Calculated properties

Compound & Symmetry & Theory & Phonon-limited basal-plane resistivity at 300 K [μΩ-cm] & Phonon-limited resistivity along the c axis at 300 K [μΩ-cm] & λep & Electron mean free path λ (300 K) [nm] \\
\hline
Ti6In2P & P-62m & r²SCAN & 115.5 & 17.98 & 0.194 & 6.089 \\